First-principles data

Formula; Space group; System; Theory; Remark; Result
Pd2Si; P-62m; Li migration by the vacancy mechanism, on Pd's site, paired with a vacancy of Pd; PBEsol on r2SCAN geometries; not checked against measurements; solute–vacancy binding enthalpy at 0 K (positive when the pair is bound) 0.07 eV
SiH₂Cl* on Mo₃Si(110) (Si-terminated) with 14.8 F per nm² pre-adsorbed; -; A = 1.35 nm²; rev-vdW-DF2; "the surface itself rearranges; the layer rearranges into a lower form than its reference; the layer has a lower arrangement that the search missed; may include a further rebuilding of the surface"; "net QTAIM charge on the adsorbate -0.05 e; work function change upon adsorption, ΔΦ -0.19 eV; highest unscaled harmonic adsorbate frequency ω_max 2222 cm-1"
clean TiN(100); -; "C atom (in C2H6N; bonded to 3 H and N; C-N 1.45 Å) of the adsorbed product of the step Hf(NMe2)3* → Hf(NMe2)2* + NMe2* (earlier: Hf(NMe2)4 dissociates at its bond to NMe2), adsorption density 0.86 nm⁻²"; r2SCAN on r2SCAN+rVV10 geometries; "the program warned about the relaxation's electronic state; the product may have lower forms"; ground-state QTAIM charge of C 0.50 e
monoclinic hafnium oxide; P2₁/c; W substitutional on Hf adjacent to a Sn substitutional on Hf, lowest-energy configuration for each charge state; r2SCAN meta-GGA; "its two charges lie on unlike sites or axes; not checked against measurements"; "trap level Et − Ev (2+/+) 2.34 eV; pressure coefficient of the (+2/+1) charge transition level with respect to the valence band edge 0 meV/GPa; pressure derivative of the (+2/+1) level depth below the conduction-band minimum 5 meV/GPa"
bare θ-TaN(0001), Ta termination; -; ordered monolayer of the phosphonic acid C10H6F17O3P (R-PO(OH)2 → RPO3H* + ½ H2, R = 1H,1H,2H,2H-perfluorodecyl), coverage 3.84 molecules nm⁻², 2 per surface cell; BEEF-vdW on rev-vdW-DF2 geometries; "not checked against measurements; the uncoated surface has a lower, rebuilt form; a head's P has sunk onto the metal, so it's no plain phosphonate; a packing that reacted further is lower, so the layer may not last; a proton has passed between the heads, so the equation gives their average form"; reaction energy per molecule relative to the uncoated surface and gas-phase molecules (negative = favorable) -3.56 eV
clean amorphous Al₂O₃ surface; -; "surface O atom (bonded to 3 Al; 3.2 Å below the adsorbate-free surface's top heavy atom) beside reacted MeOH (split into CH3O (on Al) and H (on O)), adsorption density 0.90 nm⁻²"; r2SCAN ΔSCF on r2SCAN+rVV10 geometries; "one small patch, and a learned potential made the glass; other products may be lower"; "O 1s binding energy (referenced to the vacuum level of the adsorbate-free surface, calibrated to one measured line) 537.06 eV; binding energy offset of the oxygen 1s photoemission peak from the substrate's own peak 0.18 eV; O 1s BE shift from the substrate line (initial-state part only) 0.43 eV; ΔBE_final(O 1s) vs. substrate peak -0.25 eV"
glassy Ta₃N₅; -; reaction Ta-N + NH3 → Ta-NH2 + H-N of one molecule with one Ta-N bond, for one 2.06 Å bond chosen as representative, with 5 N around the Ta under attack and 4 Ta around the leaving N, at 100°, 112° and 134° to the bond; r2SCAN on r2SCAN+rVV10 geometries; "barely checked against measurements; a learned potential made the glass; other bonds change too; probably about 0.2 eV too low, to judge by coupled cluster on molecules; the search is unsure in glasses with a metal; includes the molecule's move from another atom, where it may react more easily; the attacked bond doesn't fully break"; transition-state energy above the molecule's lowest state beside the bond 1.58 eV
rutile germanium dioxide; -; Cd substitutional on Ge, N↑ − N↓ equivalent to 2 μB at q = 0 and 1 μB at q = -1; HSE06 hybrid DFT; "from an extrapolated curve; such barriers missed their lab check, and real ones can be far lower"; "Eb,n (classical, CC diagram, q = 0 before capture) 1.75 eV; classical barrier to hole trapping by the defect in charge state -1, from configuration-coordinate curves 0.00 eV"
Ge(111), with one Br on each top Ge atom; -; etch step (*Ge)3GeBr + Cl2(g) → (*Ge)2GeBrCl + *GeCl (Cl2 breaking the Ge-Ge back bond), 1.25 nm² cell; RPBE//r2SCAN+rVV10; "not checked against measurements; an adsorbed atom ends beneath the surface"; reaction energy from the separated reactants to the product, at the best site found 2.02 eV
gaseous Ta(CH3O)3Br2; -; -; ωB97X-D3(BJ); -; dipole moment 2.07 D
amorphous InGaZnO₄ surface at a coverage of 6.9 OH per nm²; -; "surface Ga atom (bonded to 4 O, and to O of the adsorbate; 1.1 Å below the adsorbate-free surface's top heavy atom) beside the adsorbed product of the step O-MoF5* + H2O → O-MoF4(OH)* + HF (earlier: MoF6 binds at O-H and loses F as HF), adsorption density 0.86 nm⁻²"; r2SCAN+rVV10; "one small patch, and a learned potential made the glass; the surface is metastable, as it has a lower form; the product may have lower forms"; "Ga-O bond length (min) 1.85 angstrom; length of the longest gallium–oxygen bond 2.00 angstrom; interatomic distance of the Ga-O bond (substrate to adsorbate) 1.92 angstrom"
wurtzite aluminum nitride; P6₃mc; H in an interstitial position adjacent to a B substitutional on Al, charge 0, spin 1/2, about Cs symmetry, nucleus: Al with 4 N at 1.89 to 1.96 Å, 3.28 Å from the atom with the most spin; DD-PBE0 on HSE06 geometries; this charge is never the stable one; "aluminum-27 nuclear quadrupole coupling eQV_zz/h -3.23 MHz; Voronoi spin population of the atom 0.020 electrons"
interstitially incorporated Ni in amorphous Ni₅₅W₄₅; -; initial guess: largest voids, structure relaxed, mean across sites; PBEsol on r2SCAN geometries; "the same calculation in r2SCAN missed its lab check; a learned potential made the glass; a lower path may be missing; single hops understate the barrier to diffusion"; energy barrier of the most facile single hop 1.68 eV
non-crystalline Ga₂O₃; -; O atom (neighbours Ga at 1.84 Å (which has 4 O), Ga at 1.87 Å (4 O), Ga at 1.94 Å (4 O)), quenched, defect-free, sample ID 7; r2SCAN meta-GGA; "not checked against measurements; a learned potential made the glass"; initial-state ΔBE(O 1s) vs. the O mean in the defect-free film 0.79 eV
amorphous In-Ga oxide (In:Ga = 1:2); -; "Ga atom (neighbours O at 1.81, 1.85, 1.98 and 1.98 Å; nearest metal In at 2.90 Å; 4.48 Å from the defect) at an O vacancy holding one H (charge 0; as H on metal; the missing O was bonded to 1 In and 2 Ga; nearest metals Ga at 1.7 Å, Ga at 1.9 Å, Ga at 3.0 Å, Ga at 3.2 Å and In at 3.3 Å)"; r2SCAN meta-GGA; "not checked against measurements; a learned potential made the glass; it may ionize in a larger cell; this method's Ga and In couplings were 30 to 70% too small in two measured radicals; the isotropic part lacks core polarization; this form is never the stable one in HSE06"; "Fermi contact term of the ⁶⁹Ga nucleus 1058 MHz; ⁶⁹Ga hyperfine tensor principal component with the smallest absolute value 1015 MHz; ⁶⁹Ga hyperfine tensor eigenvalue of second-largest magnitude 1017 MHz; ⁶⁹Ga hyperfine principal value (largest in magnitude) 1143 MHz"
non-crystalline In-Zn oxide of metal composition In:Zn = 1:1; -; "O atom (bonded to 1 In and 3 Zn; 2.64 Å from the defect) at an O vacancy (charge 0; the missing O was bonded to 2 In and 2 Zn; nearest metals In at 1.4 Å, Zn at 1.7 Å, In at 2.6 Å, Zn at 2.7 Å and Zn at 3.0 Å)"; r2SCAN meta-GGA; "not checked against measurements; a learned potential made the glass; it may ionize in a larger cell; with the core hole its sign may differ"; "initial-state ΔBE(O 1s) vs. the O mean in the defect-free film 0.29 eV; O 1s BE shift (initial state only, same atom, defective minus pristine) 0.16 eV"
gas-phase reaction Hf(MeCp)2(CH3)2 + cyclo[NHSiH2NHSiH2] → Hf(NHSiH2NHSiH2CH3)(MeCp)2(CH3); -; "second reactant: a molecular model of a silazane ring of two Si; surface modeled: silicon nitride"; r2SCAN-D4//ωB97X-D3(BJ); "not checked against measurements; a structure keeps a stray imaginary mode"; ΔH‡ (298 K, singlet path, vs. separated reactants) 52.4 kJ/mol
ligand exchange [Zr(OH)₄(H₂O)₂] + C₇H₅NO₄ → [Zr(C₇H₃NO₄)(OH)₂(H₂O)₂] + 2 H₂O in water; -; ligand, in any protonation state: dipicolinate; ωB97M-V/C-PCM//B3LYP-D4 with no outer waters; not checked against measurements, and ωB97M-V/SMD's mean absolute error on binding constants is 9.3 log units; logarithmic equilibrium constant log K at 25 °C 18.4
amorphous In-Zn oxide (In:Zn = 2:1); -; "O atom (bonded to 3 In and 1 Zn; 3.17 Å from the defect) at an O vacancy (charge 0; the missing O was bonded to 3 In and 1 Zn; nearest metals In at 1.7 Å, In at 2.2 Å, Zn at 2.3 Å, In at 2.7 Å and Zn at 3.4 Å)"; LAK on r2SCAN geometries; "such values missed their lab check; a learned potential made the glass; it may ionize in a larger cell"; electric quadrupole coupling constant C_Q of the O-17 nucleus -3.37 MHz
V_O–N complex near the a-HfO₂/a-Al₂O₃ interface; -; in the amorphous Al₂O₃, 0.1 Å away from interface 1; r2SCAN meta-GGA; "one site in one model; not checked against measurements"; detachment energy of nitrogen as a free atom, with the charge state staying at 0 6.72 eV
gaseous AsMe2(OSiMe3); -; name: dimethyl(trimethylsiloxy)arsine; CCSD(T)//ωB97X-D3(BJ); not checked against measurements; "first vertical ionization energy 8.73 eV; adiabatic ionisation potential (AIP) 8.02 eV"
bare Ta(110); -; "surface Ta atom (bonded to 10 Ta, and to Cl of the adsorbate; 0.1 Å above the adsorbate-free surface's top heavy atom; one of 4 alike) beside reacted SiHCl3 (split into ClSi (on Ta), H (on Ta) and 2 × Cl (on Ta)), coverage 0.81 per nm²"; r2SCAN ΔSCF on r2SCAN+rVV10 geometries; "its lab check passed, but had no case like this; other products may be lower"; "Ta 4f7/2 binding energy (referenced to the Fermi level, calibrated to one measured line) 22.05 eV; binding energy offset of the tantalum 4f7/2 photoemission peak from the substrate's own peak 0.48 eV; Ta 4f7/2 BE shift from the substrate line (initial-state part only) 0.57 eV; ΔBE_final(Ta 4f7/2) vs. substrate peak -0.09 eV"
Si (silicon); Fd-3m; Pd_Si at the 90° Shockley partial, Burgers vector 1/6⟨112⟩, line along ⟨110⟩, glide plane (111), core structure: glide set, with the single-period reconstruction, one defect per 15.4 Å of line; r2SCAN meta-GGA; this method missed its lab check; "dislocation binding energy of the defect with charge 0, positive if attractive 1.74 eV; dislocation binding energy of the defect with charge -1, positive if attractive 1.76 eV"
Cl at the (20-21)[1-210] symmetric tilt grain boundary in hcp Ru; -; one solute atom per 0.72 nm²; r2SCAN meta-GGA; "not checked against measurements; the host has moments that may be an artifact"; E_seg^FS (substitutional site in bulk Ru → as-cleaved surface site, negative = bound) -5.56 eV
amorphous phase of In-Ga-Zn-O with 3:2:1 cation stoichiometry; -; "O atom (bonded to 2 In and 2 Ga; 3.90 Å from the defect) at an O vacancy holding one H (charge -1; as H on metal; the missing O was bonded to 1 In, 1 Ga and 1 Zn; nearest metals In at 1.9 Å, Ga at 2.0 Å, Zn at 2.4 Å, In at 2.5 Å and Ga at 3.0 Å)"; LAK on r2SCAN geometries; "such values missed their lab check; a learned potential made the glass; it may ionize in a larger cell; metals trap two of the electrons, and in HSE06 such forms are almost never as stable as charge +1; includes a lasting rearrangement of the glass"; electric quadrupole coupling constant C_Q of the O-17 nucleus -3.03 MHz
amorphous As2Se3; -; reaction As-As + HF → As-F + H-As of one molecule with one As-As bond, at one 2.57 Å bond picked for a low product, with the attacked As bonded to 2 Se and 1 As, and the leaving As to 2 Se and 1 As at angles of 97° and 98° to the bond; r2SCAN on r2SCAN+rVV10 geometries; "the same calculation in r2SCAN+rVV10 missed its lab check on reaction energies; a learned potential made the glass"; energy change on reaction, starting from the free gas and the gas-free glass (negative when favoured) 0.08 eV
aq. H₂O₂ oxidation of AlCl₂(H₂O)-AsH₂ (Al-As bond, AlAs cluster model); -; with 3 extra water molecules treated explicitly, 1 mol L⁻¹ etchant, oxidation via a multistep mechanism; r2SCAN-D4/SMD//B3LYP-D4; "this method missed its lab check; B3LYP-D4 and ωB97M-V disagree, so the saddle may be misplaced; the metal has fewer neighbors than in many solids, so may react far more easily than its film; the metal may hold too few waters; ωB97M-V's barriers on metals are below measured ones"; "Gibbs energy of activation at 25 °C taken as the largest increase from the reactants or any preceding minimum 37.4 kJ/mol; log10 of the Eyring rate constant per bond (s⁻¹) at 25 °C and 1 M etchant 6.2"
cubic zinc selenide; -; Rh substitutional on Zn, growth conditions chosen to minimise the dopant's formation energy, chemical potentials of -0.02 eV (Rh) and -0.85 eV (Zn) referenced to the elements; r2SCAN with HSE06 band edges; "the defect may not keep this charge in a larger cell; an unsure finite-size correction; not checked against measurements"; energy of formation for net charge +3 with the electron chemical potential at the VBM 1.39 eV
Pt; Fm-3m; solute Fe on the (111) surface, unreconstructed, with the B step (close-packed, with a triangular microfacet), on the vicinal (332) surface with terraces 12.8 Å wide, one Fe per 8.3 Å of step, with Fe in place of a top-layer Pt atom at the step's foot; LDA on rescaled PBEsol geometries; -; μ(Fe) 3.1 μ_B
aqueous conversion of [Cr(C3H2O4)(OH)(H2O)3] (octahedral, quartet, ligand bound by 2 carboxyl O) to [Cr(C3H2O4)(OH)(H2O)4] (octahedral, quartet, ligand bound by 1 carboxyl O); -; "balanced by liquid water; ligand, in any protonation state: malonate"; r2SCAN-D4/SMD//B3LYP-D4 with no outer waters; not checked against measurements; Gibbs energy change under standard-state conditions at 25 °C 32.7 kJ/mol
wurtzite zinc oxide; P6₃mc; Sn substitutional on Zn adjacent to a Si substitutional on Zn, charge +2, Cs symmetry, local vibrational mode: the 3rd highest of 6; r2SCAN meta-GGA; its lab check passed, but had no case like this; harmonic vibrational frequency shift on substituting ³⁰Si for the defect's ²⁸Si -11.6 cm-1
amorphous phase of In-Ga-Zn-O with 10:1:1 cation stoichiometry; -; "O atom (bonded to 3 In and 1 Ga; 2.79 Å from the defect) at an O vacancy (charge +2; the missing O was bonded to 4 In; nearest metals In at 2.0 Å, In at 2.2 Å, In at 2.3 Å, In at 2.3 Å and Ga at 3.4 Å)"; r2SCAN meta-GGA; "such values missed their lab check; a learned potential made the glass"; "electric quadrupole coupling constant C_Q of the O-17 nucleus -0.92 MHz; asymmetry parameter of the nuclear quadrupole interaction 0.77"